First-principles data

GeSiO4 (I4_1md); HSE06@PBE; theoretical energy band gap 5.0 eV
Ca2NBr (R-3m), neutral Va_{N} center, under +2.25% of biaxial strain in the (0001) plane (on the ordered crystal's own axes), 28-atom cell, from the pure elements; SevenNet-0 (machine-learned potential); ΔEf 2.9 eV
CsCl-type RuAl, Si_{Al} center, 1 in 16; PBEsol; ΔE_sub -0.6 eV
TiS2, free-standing 2D crystal; GFN1-xTB (tight binding); average DOS within approximately ±0.4 eV of the Fermi level 0.557 states/eV per atom
HfTiO4 (I41md), (110) surface, 7.1 Å film; SCAN; ionization potential 8.0 eV
CoAuZn2 (P4/mmm), (1 1 0) facet, 4.4 Å film; PBE; ⟨dNN⟩ 2.500 Å; film thickness t from the outermost nuclear positions 2.745 Å; minimum nearest-neighbour distance 2.455 Å
IrO2 (P4_2/mnm); r²SCAN+D3(BJ); average DOS within approximately ±0.2 eV of the Fermi level 0.468 states/eV per atom
wurtzite CdS (P63mc), (10-10) surface, 18.1 Å film; PBE; surface energy σ 0.3 J m⁻²
IrPtSi2 (P2_1/m), Ga_{Si} center (6-fold site), 25% Ga; r2SCAN; average DOS within approximately ±0.4 eV of the Fermi level 0.220 states/eV per atom
Ge2SSe (Pmn21), Br substituting for Se, under +2.4% of biaxial strain in the (010) plane (on the ordered crystal's own axes), 25% Br; rev-vdW-DF2; a 3.877 Å; unit cell dimension b 10.69 Å; c-axis length 4.458 Å; avg. dopant–NN distance (3 neighbors) 2.944 Å; ΔV/V (per-atom volumes) 0.358 %
LuTe (P63/mmc); PBEsol; theoretical energy band gap 0.0 eV
ZrTi3Si3Ge (Pm), neutral Va_{Ti} center (site 1 of 3), 32-atom cell; PBE; average DOS within approximately ±0.4 eV of the Fermi level 0.469 states/eV per atom
Sb2POCl (P4/nmm), (100) surface, 5.8 Å film; PBE+D3(BJ); average DOS within approximately ±0.2 eV of the Fermi level 0.184 states/eV per atom
MgGaAlO4 (Imma), neutral O vacancy (next to 2 Al, 1 Ga and 1 Mg), 28-atom cell, from the pure elements; PBE+D3 (remark: doubtful: it includes the strain energy of another functional's geometry); ΔEf 6.1 eV
MoSiC2 (R3m), (11-20) facet, 7.8 Å film; PBE; surface energy σ 1.8 J m⁻²
Hf3ZrO8 (I-42m), V substituting for Hf (site 2 of 2), 1 in 6; PBEsol; total magnetic moment per cell 0.999 μ_B; maximum spin magnetic moment on a single atom 0.924 μ_B